Calculated properties

reaction of [Nb(SO4)(OH)3(H2O)2] with HSO4⁻ and H⁺ in water to give [NbO(HSO4)(SO4)(H2O)3] and H2O, ligand, in any protonation state: sulfate
functional: ωB97M-V/SMD//B3LYP-D4 with 12 explicit outer waters plus a DLPNO-CCSD(T) correction found without them
remark: not checked against measurements, and ωB97M-V/SMD's mean absolute error on binding constants is 2.5 log units
log K value for the reaction at 25 °C: 1.9

the aqueous equilibrium [WO(OH)3(H2O)2] + C2H2O4 ⇌ [WO(C2O4)(OH)(H2O)2] + 2 H2O, ligand, in any protonation state: oxalate
functional: ωB97M-V/SMD//B3LYP-D4 with 12 explicit outer waters
remark: not checked against measurements, and ωB97M-V/SMD's mean absolute error on binding constants is 2.5 log units
log K value for the reaction at 25 °C: 6.0
standard Gibbs energy of reaction (ΔrG°) at 25 °C: -34.4 kJ mol⁻¹

aqueous complexation of [Hf(OH)2(H2O)6]²⁺ by C7H6O3 yielding [Hf(C7H4O3)(H2O)6]²⁺ + 2 H2O, ligand, in any protonation state: salicylate
functional: ωB97M-V/C-PCM//B3LYP-D4 with no outer waters
remark: not checked against measurements, and ωB97M-V/SMD's mean absolute error on binding constants is 9.3 log units
log K value for the reaction at 25 °C: 1.8

solution equilibrium [Ge(OH)6]^2- + C3H6O3 <=> [Ge(C3H4O3)(OH)4]^2- + 2 H2O with water as the solvent, ligand, in any protonation state: L-lactate
functional: r²SCAN-D4/SMD//B3LYP-D4 with 12 explicit outer waters
remark: not checked against measurements, and ωB97M-V/SMD's mean absolute error on binding constants is 2.5 log units
log K value for the reaction at 25 °C: 10.2

solution equilibrium [Ge(C2O4)(OH)4]^2- + C2H2O4 <=> [Ge(C2O4)2(OH)2]^2- + 2 H2O with water as the solvent, ligand, in any protonation state: oxalate
functional: r²SCAN-D4/SMD//B3LYP-D4 with 12 explicit outer waters
remark: not checked against measurements, and ωB97M-V/SMD's mean absolute error on binding constants is 2.5 log units
log K value for the reaction at 25 °C: 10.4